Calculated properties

ScGa3Al3N7 (Cm), neutral Al vacancy (site 3 of 3), 42-atom cell; DD-RSH-CAM; calculated highest occupied to lowest unoccupied eigenvalue gap: 1.447 eV; M_tot per cell: 3 μ_B; highest spin magnetic moment among all atomic sites: 0.590 μ_B